Calculated properties

When a neutral Nb-on-Mo antisite in Nb4MoCN4 (space group P3m1) (40-atom cell) is calculated with LDA, the density of states within about 0.4 eV of the Fermi energy is 0.214 states/eV per atom.
When Ba8Sr6Ir (space group R-3) is calculated with r2SCAN, the density of states within about 0.4 eV of the Fermi energy is 1.229 states/eV per atom.
When Pd_Si in Ni2HfSi2 (space group I4/mmm) (25% Pd substitution) is calculated with LAK, the density of states within about 0.4 eV of the Fermi energy is 0.681 states/eV per atom.
When Cu3PtY3La (space group Pmm2) is calculated with vdW-DF2, the density of states within about 0.4 eV of the Fermi energy is 0.896 states/eV per atom and the Y4PtCu3–La4PtCu3 mixing energy (Pmm2 endmembers as reference) is 12.67 meV per atom.
When Ni_Pd in InPd2Y2 (space group P4/mbm) (1 out of 12) is calculated with optPBE-vdW, the density of states within about 0.4 eV of the Fermi energy is 0.620 states/eV per atom.
We ran vdW-DF-C09 on MnZrGe (space group Pnma) and found that its density of states within about 0.4 eV of the Fermi energy is 0.821 states/eV per atom, its spin polarization around the Fermi energy is 7.03 % and its maximum local spin moment is 1.942 μ_B.
We ran r2SCAN+rVV10 on MoTaN (space group P4/nmm) and found that its density of states within about 0.4 eV of the Fermi energy is 0.263 states/eV per atom.
When Si substituting for C in Lu3TlC (space group Pm-3m) (1 in 8) is calculated with PBEsol (remark: doubtful), the density of states within about 0.4 eV of the Fermi energy is 0.345 states/eV per atom.
When MoAl (space group P4/nmm) is calculated with HISS, the density of states within about 0.4 eV of the Fermi energy is 0.325 states/eV per atom, the G_H is 127.3 GPa, the Hill-averaged Young's modulus is 313.0 GPa, the elastic stiffness coefficient c11 is 356.7 GPa, the elastic stiffness coefficient c12 is 96.34 GPa and the elastic stiffness coefficient c13 is 134.0 GPa.
When Ga5Zn3 (space group R-3m) is calculated with r2SCAN+D3(BJ) (remark: doubtful), the density of states within about 0.4 eV of the Fermi energy is 0.310 states/eV per atom.
We ran r2SCAN on Fe_Ru in RuNiBaGe2 (space group I-4m2) (1 out of 5) and found that its density of states within about 0.4 eV of the Fermi energy is 0.384 states/eV per atom.
When V_Al^{0} (next to 6 Al and 6 Ti) in Al2Mo2Ti3C3 (space group R3m) (calculated in a cell of 40 atoms) is calculated with r2SCAN+D3(BJ), the density of states within about 0.4 eV of the Fermi energy is 0.514 states/eV per atom.
When Sc substituting for Ti (site 2 of 3) in TiCu2Al (space group P4mm) (1 in 12) is calculated with LDA, the density of states within about 0.4 eV of the Fermi energy is 0.503 states/eV per atom.
When Ir7Ga (space group Fm-3m) is calculated with PBEsol, the density of states within about 0.4 eV of the Fermi energy is 0.838 states/eV per atom.
When C_i^{0} in Cd2SrGe2 (space group I4/mmm) (calculated in a cell of 25 atoms) is calculated with OFR2, the density of states within about 0.4 eV of the Fermi energy is 0.331 states/eV per atom.
When Pb substituting for Ni in gamma′-Ni3Al (space group Pm-3m) (16.7% Pb) is calculated with SCAN+rVV10, the density of states within about 0.4 eV of the Fermi energy is 0.569 states/eV per atom, the total spin moment per cell is 0.000 μ_B and the maximum local spin moment is 0.000 μ_B.